Calculated properties

crystal; symmetry; system; theory; remark; result
wurtzite ZnO; P63mc; Ru on Zn's site, charge +2, no free-carrier scattering, 1e20 defects/cm³; r²SCAN + T-matrix and Boltzmann transport; "this method missed its lab check on dopants that give free carriers; the defect's scattering is probably a little low"; "average rate of phonon scattering by defects at 1.5 THz from bond-stiffness changes alone 66 ns⁻¹; average rate of phonon scattering by defects at 2 THz from bond-stiffness changes alone 47 ns⁻¹; average rate of phonon scattering by defects at 3 THz from bond-stiffness changes alone 68 ns⁻¹; average rate of phonon scattering by defects at 4 THz from bond-stiffness changes alone 66 ns⁻¹"
alpha-Ga2O3; -; La_{Ga}, neutral, La relaxed off-center, defect concentration 1 × 10²⁰ cm⁻³; PBEsol (partly with r²SCAN force constants) + T-matrix and Boltzmann transport; "the same calculation in r2SCAN missed its lab check; the change in the bonds probably reaches beyond the atoms calculated"; "average rate of phonon scattering by defects at 1.5 THz from bond-stiffness changes alone 1.1 ns⁻¹; average rate of phonon scattering by defects at 2 THz from bond-stiffness changes alone 4.3 ns⁻¹; average rate of phonon scattering by defects at 3 THz from bond-stiffness changes alone 63 ns⁻¹; average rate of phonon scattering by defects at 4 THz from bond-stiffness changes alone 89 ns⁻¹; average rate of phonon scattering by defects at 6 THz from bond-stiffness changes alone 65 ns⁻¹; average rate of phonon scattering by defects at 8 THz from bond-stiffness changes alone 150 ns⁻¹"
ZnInGaO4; R3m, #160; Sr_{Ga}, ordered host, 1×10²⁰ defects per cm³ in charge state -1, excluding free-carrier scattering; PBEsol (partly with r²SCAN force constants) + T-matrix and Boltzmann transport; "the same calculation in r2SCAN missed its lab check on dopants that give free carriers; the defect's scattering is probably a little low; the real, disordered material conducts heat much less well"; "average rate of phonon scattering by defects at 0.5 THz from bond-stiffness changes alone 0.030 ns⁻¹; average rate of phonon scattering by defects at 1 THz from bond-stiffness changes alone 0.58 ns⁻¹; average rate of phonon scattering by defects at 1.5 THz from bond-stiffness changes alone 4.9 ns⁻¹; average rate of phonon scattering by defects at 2 THz from bond-stiffness changes alone 130 ns⁻¹; average rate of phonon scattering by defects at 3 THz from bond-stiffness changes alone 69 ns⁻¹; average rate of phonon scattering by defects at 4 THz from bond-stiffness changes alone 74 ns⁻¹"
GaSb; -; H_{i}, [defect] = 1×10²⁰ cm⁻³, q = +1, ignoring scattering from mobile carriers; PBEsol (partly with r²SCAN force constants) + T-matrix and Boltzmann transport; "the same calculation in r2SCAN missed its lab check on dopants that give free carriers; the defect's scattering is probably a little low; the host's gap nearly or wholly closes in this functional; rough, as an atom is too loosely held to be harmonic"; "average rate of phonon scattering by defects at 0.5 THz from bond-stiffness changes alone 0.092 ns⁻¹; average rate of phonon scattering by defects at 1 THz from bond-stiffness changes alone 7.4 ns⁻¹; average rate of phonon scattering by defects at 1.5 THz from bond-stiffness changes alone 39 ns⁻¹; average rate of phonon scattering by defects at 2 THz from bond-stiffness changes alone 21 ns⁻¹; average rate of phonon scattering by defects at 3 THz from bond-stiffness changes alone 3.1 ns⁻¹"
c-BN; -; Si_{i}, [defect] = 1×10²⁰ cm⁻³, q = +2, ignoring scattering from mobile carriers; r²SCAN + T-matrix and Boltzmann transport; "this method missed its lab check on dopants that give free carriers; the defect's scattering is probably a little low"; "average rate of phonon scattering by defects at 3 THz from bond-stiffness changes alone 15 ns⁻¹; average rate of phonon scattering by defects at 4 THz from bond-stiffness changes alone 260 ns⁻¹; average rate of phonon scattering by defects at 6 THz from bond-stiffness changes alone 180 ns⁻¹; average rate of phonon scattering by defects at 8 THz from bond-stiffness changes alone 250 ns⁻¹; average rate of phonon scattering by defects at 12 THz from bond-stiffness changes alone 130 ns⁻¹; average rate of phonon scattering by defects at 16 THz from bond-stiffness changes alone 170 ns⁻¹"
4H-SiC; P63mc, #186; Rh_{C}, 4H phase, Rh displaced from the quasi-cubic C site on relaxation, -1 charge state, 1×10²⁰ defects per cm³, without phonon-electron scattering; PBEsol (partly with r²SCAN force constants) + T-matrix and Boltzmann transport; "the same calculation in r2SCAN missed its lab check on dopants that give free carriers; the defect's scattering is probably a little low; from a small supercell, whose images affect the defect strongly"; "average rate of phonon scattering by defects at 2 THz from bond-stiffness changes alone 0.26 ns⁻¹; average rate of phonon scattering by defects at 3 THz from bond-stiffness changes alone 1.5 ns⁻¹; average rate of phonon scattering by defects at 4 THz from bond-stiffness changes alone 6.0 ns⁻¹; average rate of phonon scattering by defects at 6 THz from bond-stiffness changes alone 65 ns⁻¹; average rate of phonon scattering by defects at 8 THz from bond-stiffness changes alone 130 ns⁻¹; average rate of phonon scattering by defects at 12 THz from bond-stiffness changes alone 110 ns⁻¹"